{"compound": "AgHg2InTe4", "space_group": "#121", "method": "r2SCAN+rVV10", "net magnetic moment μ [μ_B/atom]": 0.0}
{"compound": "In3BiTe", "space_group": "P21/m", "method": "r2SCAN+rVV10", "net magnetic moment μ [μ_B/atom]": 0.0}